| crystal | symmetry | system | functional | result |
|---|---|---|---|---|
| C26H8Br2F14N2O4 | P-1 | at 1 GPa | PBE0 | theoretical smallest valence-to-conduction band gap at the same k-point 3.228 eV |
| Sc4Ag2CuAl | R-3m | - | r2SCAN+SOC | electronic DOS in a window of about ±0.2 eV centered on the Fermi energy 0.721 states/eV per atom |
| In3Al2P5 | C2/m | +2.4% biaxial strain in the (001) plane, other dimensions held | LDA | electronic DOS in a window of about ±0.2 eV centered on the Fermi energy 0.496 states/eV per atom |
| Ag2SnCl6 | R-3 | - | LDA | theoretical smallest valence-to-conduction band gap at the same k-point 1.690 eV |
| Cd3SbI3 | Pm | - | HSE06 | theoretical smallest valence-to-conduction band gap at the same k-point 1.463 eV |
| AgCuBrI | P3m1 | - | PET-OMat-S (machine-learned potential) | cell volume per atom 29.3 Å³ per atom |
| Sn2SiPTe2 | P-4m2 | on the lattice of Ti2SiPTe2 | HSE06 | electronic DOS in a window of about ±0.2 eV centered on the Fermi energy 0.383 states/eV per atom |
| Ba2HfSTe2Se | Immm | +0.8% biaxial strain in the (010) plane | M11 | theoretical energy band gap 5.42 eV |